DFT results

- near-interface C_O with added F in a-SiO2/a-InGaZnO4 (model 2), depth in a-InGaZnO4 = 3.7 Å, relative to interface 1: HISS (remark: one site in one model; a metastable level in HSE06; the glass itself may hold the carrier; includes a wider rearrangement of the stack; an unsure charge correction; the same calculation in HSE06 missed its lab check) (+4/+3) charge transition level above the a-InGaZnO4 VBM 0.97 eV